First-principles data

Within DFT-r2SCAN, a Ga atom (bonded to 4 O; 3.96 Å from the defect) at an O vacancy (charge 0; the missing O was bonded to 2 In and 1 Ga; nearest metals Ga at 1.4 Å, In at 1.7 Å, In at 2.3 Å, Ga at 3.3 Å and Zn at 3.8 Å) in low-density a-InGaZnO<sub>4</sub> (ρ = 4.75 g/cm³) (remark: not checked against measurements; a learned potential made the glass; with the core hole its sign may differ) is found to have an initial-state Ga 1s core-level shift (CLS) from the mean Ga binding energy in the defect-free film of 0.23 eV and an initial-state gallium 1s core-electron binding energy minus that of the same atom without the defect of 0.03 eV.
Within ωB97M-V//ωB97X-D3(BJ), AsO(OH)<sub>2</sub> → AsO(OH) + OH (gas phase) (remark: not checked against measurements) is found to have a bond dissociation energy at 0 K of 1.50 eV.
Within ωB97M(2)//PBE0-D3(BJ), the gas-phase reaction Zn(C2H5)(acac) → Zn(acac) + C2H5 (acac: acetylacetonate) (remark: not checked against measurements) is found to have a reaction enthalpy Δ<sub>r</sub>H at T = 298 K of 288.0 kJ mol⁻¹.
B trapped at a vacancy of Ni in Ni3Al in Pm-3m (B next to 5 Ni, including the vacancy's formation, B taken from B2H6 with release of H2, removed Ni referred to the pure element) was studied in r2SCAN+rVV10 on rescaled r2SCAN geometries (remark: not checked against measurements; run without spin, though r2SCAN would give the crystal moments), where its solution energy without ZPE correction equals 0.47 eV and its zero-point-corrected dissolution energy (zero-point term from r²SCAN) equals 0.14 eV.
regular Ga-O bond near the a-HfO<sub>2</sub>/a-InGaZnO<sub>4</sub> interface (1.4 Å into the amorphous InGaZnO4 from interface 1, total charge 0, reaction: among the atoms of Ga-O + H2, a step that breaks Ga-H, Ga-H and O-H and forms Ga-H, Ga-H and O-H) was studied in HISS (remark: one path at one site in one model; a more direct path may be much lower; not checked against measurements), where its E<sub>a</sub> (forward) equals 0.92 eV and its reverse reaction barrier equals 1.34 eV.
a periodic (111) heterostructure of alternating SrTiO<sub>3</sub> and SrZrO<sub>3</sub> perovskite layers (alternating 3 and 1 cation layers, stress-free, space group P-1) was studied in r2SCAN+rVV10 (remark: not checked against measurements), where its relative contribution of O orbitals to the VB edge equals 0.98, its relative contribution of Ti orbitals to the CB edge equals 0.86 and its relative contribution of Zr orbitals to the CB edge equals 0.06.
Gold at an interstitial site in baddeleyite-type hafnium dioxide (charge 0, spin 1/2, about C1 symmetry, nucleus: O with 3 Hf at 2.15 to 2.31 Å and 1 Au at 2.17 Å, 2.17 Å from the atom with the most spin) was studied in r2SCAN on HSE06 geometries (remark: this charge is never the stable one; in a test radical the isotropic part was over 25% off the all-electron value), where its ¹⁷O isotropic hyperfine coupling constant equals -29.0 MHz and its axial component of the ¹⁷O hyperfine tensor, (A∥ − A<sub>iso</sub>)/2 equals -12.9 MHz.
Within one-shot HSE06 on r2SCAN+rVV10 orbitals and geometries, a free-standing (110) film of 5 cation layers cut from tetragonal (P42/nmc) Hf0.5Zr0.5O2 (indexed on a 3.6 × 3.6 × 5.2 Å cell, Hf and Zr in alternate planes, bare) (remark: not checked against measurements) is found to have an energy of the parent bulk crystal relative to the bulk monoclinic (P21/c) phase of 125.9 meV per cation.
H2 adsorbed on hydroxylated hexagonal La2O3(0001), with 10.0 OH per nm² (coverage 0.83 per nm², intact) was studied in ωB97M-V//r2SCAN+rVV10 (remark: not checked against measurements; one of several forms of this termination; the surface is metastable, as it has a lower form), where its E<sub>ads</sub> (negative for stable adsorption) equals -0.15 eV.
an atomic C overlayer on the Al-terminated γ-TiAl(110) surface (A = 1.37 nm²) was studied in rev-vdW-DF2 (remark: a forced packing, past saturation), where its work function at a coverage of 12.4 per nm² equals 4.36 eV and its layer-averaged Bader charge of the adsorbates at a surface density of 12.4 nm⁻² equals -2.28 e.
a shorted FeCAP made of (001)-oriented Pca21 Hf<sub>0.5</sub>Zr<sub>0.5</sub>O<sub>2</sub> and W(110) electrodes (8 cation monolayers, ordered alloy, bcc W epitaxially strained to the film, abrupt interfaces, single domain, cubic fluorite reference for P, modified top interface (outermost cations all Y, 1/2 O vacancies per outermost cation), P directed from the film into the top electrode) was studied in RPBE on r2SCAN+rVV10 geometries (remark: not checked against measurements), where its out-of-plane internal field E<sub>int</sub> in the film (positive if parallel to the polarization) equals -1.9 MV/cm.
A surface Ga atom (bonded to 3 As, and to O of the adsorbate; 0.5 Å below the adsorbate-free surface's top heavy atom) beside intact adsorbed MeOH on bare GaAs(110) (coverage 0.74 per nm²) was studied in r2SCAN on r2SCAN+rVV10 geometries, where its atoms-in-molecules (AIM) charge on Ga in the ground state equals 0.85 e and its Bader charge of Ga with the core hole (hole charge included) equals 0.81 e.